{"formula": "dried amorphous SiO2, with strained, exposed Si and 1.4 free OH per nm²", "case": "reaction O-H* + SiMe3(NMe2) → O-SiMe3* + HNMe2 (first ligand exchange), 1.45 nm² cell", "xc": "rev-vdW-DF2//r2SCAN+rVV10", "remark": "r2SCAN+rVV10 missed its lab check on barriers; a more strongly bound state lies off this path; one patch of a glass that a learned potential made", "activation barrier (from the adsorbed state) [eV]": 0.53, "overall barrier (largest rise from any state to a later one, desorption included) [eV]": 0.53}
{"formula": "silicon (100) surface in the 2×1 reconstruction with one hydrogen atom at each end of every dimer", "case": "etch step (*Si)2(*SiH)CH + HCl(g) → (*Si)2CH2 + *SiHCl (HCl breaking the C-Si dimer bond; C in place of the reacting Si atom), 1.18 nm² cell", "xc": "r2SCAN+rVV10", "remark": "this method missed its lab check on barriers", "activation barrier (from the adsorbed state) [eV]": 1.70, "transition-state energy (relative to the separated reactants) [eV]": 1.46, "reverse barrier [eV]": 3.31, "overall barrier (largest rise from any state to a later one) [eV]": 1.70}